Simulation summary

[the study of doping limits (r2SCAN, against HSE06's band edges)] GeSi2 (#63): p-type pinning level E_pin − E_VBM = -1.56 eV, n-type pinning energy below the CBM = -0.91 eV
[the study of doping limits (r2SCAN, against HSE06's band edges)] BaAgCuSiSe4 (#82): p-type pinning level E_pin − E_VBM = -0.27 eV, n-type pinning energy below the CBM = 1.17 eV
[the study of doping limits (r2SCAN+rVV10, against HSE06's band edges)] InGaAs2 (Pmn21): p-type pinning level E_pin − E_VBM = -0.86 eV, n-type pinning energy below the CBM = -0.67 eV
[the study of doping limits (r2SCAN, against HSE06's band edges)] Sr2Be2O3Te (#155): p-type pinning level E_pin − E_VBM = -0.04 eV, n-type pinning energy below the CBM = -0.45 eV
[the study of doping limits (r2SCAN+rVV10, against HSE06's band edges)] NiAs-type magnesium selenide: p-type pinning level E_pin − E_VBM = -0.25 eV, n-type pinning energy below the CBM = 0.40 eV
[the study of doping limits (r2SCAN, against HSE06's band edges)] ordered Mg0.875Cd0.125CuP (#6): p-type pinning level E_pin − E_VBM = -0.78 eV, n-type pinning energy below the CBM = 0.10 eV
[the study of doping limits (r2SCAN, against HSE06's band edges)] ZnGa2SiN4 (Pmn21): p-type pinning level E_pin − E_VBM = 2.31 eV, n-type pinning energy below the CBM = 0.50 eV
[the study of doping limits (r2SCAN, against HSE06's band edges)] MgGa3GeP5 (I-42d): p-type pinning level E_pin − E_VBM = 0.99 eV, n-type pinning energy below the CBM = 0.83 eV, doping limit (lesser of n-type and p-type) = 0.83 eV
[the study of doping limits (r2SCAN, against HSE06's band edges)] rubidium magnesium phosphide (RbMgP) (#129): p-type pinning level E_pin − E_VBM = -0.27 eV, n-type pinning energy below the CBM = 0.05 eV, larger of the n-type and p-type doping limits = 0.05 eV
[the study of doping limits (r2SCAN, against HSE06's band edges)] potassium indium oxide (KInO2) (#33): p-type pinning level E_pin − E_VBM = 0.78 eV, n-type pinning energy below the CBM = -1.11 eV
[the study of doping limits (r2SCAN, against HSE06's band edges)] indium gallium phosphide (InGa2P3) (#9): p-type pinning level E_pin − E_VBM = -0.53 eV, n-type pinning energy below the CBM = -0.08 eV, larger of the n-type and p-type doping limits = -0.08 eV
[the study of doping limits (r2SCAN+rVV10, against HSE06's band edges)] ordered HgTe0.2S0.8 (#82): p-type pinning level E_pin − E_VBM = 0.09 eV, n-type pinning energy below the CBM = -0.92 eV